First-principles data

According to SOGGA11, PbFBr (space group P4/nmm) (remark: doubtful: it includes the strain energy of another functional's geometry) has an E_form of -1.28 eV/atom.